{"compound": "Ca2Ir3O8 (calcium iridium oxide)", "space_group": "No. 166", "system": "193Ir Mössbauer spectrum", "method": "r²SCAN", "Ir isomer shift relative to Ir metal [mm/s]": -0.81}
{"compound": "La5Si3O13", "space_group": "No. 176", "method": "HSE06", "max abs(m) in La atomic spheres [Bohr magnetons]": 0.13}
{"compound": "Cs2Ag2PdBr6 (cesium silver palladium bromide)", "space_group": "No. 12", "method": "r²SCAN+rVV10", "energy separation between the two highest valence bands [eV]": 0.17}
{"compound": "RbFeU2S4", "space_group": "Cmcm", "method": "r²SCAN", "V/N [A^3/atom]": 24.1}
{"compound": "MgGeF6", "space_group": "No. 148", "method": "r²SCAN", "⟨q_Bader⟩(Mg) [e]": 1.81, "⟨q_Bader⟩(Ge) [e]": 2.85, "⟨q_Bader⟩(F) [e]": -0.78}
{"compound": "FePt2", "space_group": "Cmcm", "method": "r²SCAN", "logarithmic volume derivative of the magnetic moment": 0.52, "bulk modulus [GPa]": 227}
{"compound": "SrYAuTe3 (strontium yttrium gold telluride)", "space_group": "No. 63", "method": "r²SCAN+rVV10", "effective mass of holes in the a direction [m₀]": 0.18, "hole effective mass along c [m₀]": 0.78, "effective hole mass parallel to b [m₀]": 1.2}
{"compound": "La7SbSe5", "space_group": "No. 63", "method": "r²SCAN+rVV10", "antimony 5p occupation number per atom": 3.6, "centroid of the occupied Sb 5p PDOS (EF = 0) [eV]": -2.60, "selenium 4p occupation number per atom": 4.4, "centroid of the occupied Se 4p PDOS (EF = 0) [eV]": -4.38}